Calculated properties

HSE06 ΔSCF on r2SCAN+rVV10 geometries run on adsorbate-free β-Ga2O3(010), surface Ga atom (bonded to 4 O; 0.7 Å below the adsorbate-free surface's top heavy atom) beside reacted H2 (split into H (on Ga) and H (on O)), coverage 0.73 per nm² (remark: its lab check passed, but had no case like this; the surface is metastable, as it has a lower form; its calibration, in a metal, may not carry over; other products may be lower) finished: Ga 2p3/2 core ionization energy (relative to the vacuum level of the surface with no adsorbate, calibrated using one experimental peak) = 1124.17 eV
r2SCAN+rVV10 run on SiO2(101) (α-cristobalite) terminated by 2.4 OH and 2.4 trimethylsilyloxy groups per nm², loss peak (mostly the O-H stretch of OH bonded to Si) in the infrared difference spectrum (after less before, reacting groups only, field normal to the surface, 20 cm-1 line width) of the step O-H* + SiMe3(NMe2) → O-SiMe3* + HNMe2, 1.6 nm² cell (remark: not checked against measurements; one of several forms of this termination; the product may have lower forms) finished: IR int. loss (normalized per cell, height-matched single line) = 4.8 km/mol
G0W0@ωB97X-D3(BJ)//ωB97X-D3(BJ) run on gaseous S(OEt)2, name: diethoxosulfur finished: binding energy of occupied level 13, counted from the highest, with levels of like energy grouped = 19.9 eV
PBE0-D3(BJ)/SMD//B3LYP-D4 run on aqueous cleavage of the Al-O bond of Al(OH)2(H2O)-OSi(OH)3 (a cluster model of a silicate of Al) by two HF, 3 further explicit waters, etchant at 1 mol/L, its parts already together, a path on which the metal first binds the new group (remark: this method missed its lab check; the metal has fewer neighbors than in many solids, so may react far more easily than its film; the metal may hold too few waters; ωB97M-V's barriers on metals are below measured ones; forms with a further bridge, which can be much lower, were left out) finished: log10 k (Eyring, per bond, k in s⁻¹, 25 °C, 1 M preassociated etchant) = 6.2